Computed values

[r²SCAN] BaNb2O3(PO4)2 in R-3m, no. 166: Bader partial charge averaged over Ba sites = 1.72 e, Bader partial charge averaged over Nb sites = 2.98 e, Bader partial charge averaged over P sites = 3.89 e, Bader partial charge averaged over O sites = -1.41 e
[r²SCAN] Sr2PdAg3Sn4 in P-4m2: Bader partial charge averaged over Sr sites = 1.43 e, Bader partial charge averaged over Pd sites = -0.78 e, Bader partial charge averaged over Ag sites = -0.58 e, Bader partial charge averaged over Sn sites = -0.09 e
[r²SCAN] SrCa2S3 (strontium calcium sulfide) in P-3m1, no. 164: magnitude of e²qQ/h at the Ca site = 0.255 MHz, max. NQR freq. (Ca) = 0.055 MHz
[r²SCAN] YSc2SnB (yttrium scandium tin boride) in P4/mmm, no. 123: principal component of the electric field gradient at the tin site = 6.18 ×10²¹ V/m², EFG asymmetry (Sn) = 0.00, principal component of the electric field gradient at the boron site = 0.17 ×10²¹ V/m², EFG asymmetry (B) = 0.00, magnitude of e²qQ/h at the B site = 0.169 MHz, max. NQR freq. (B) = 0.085 MHz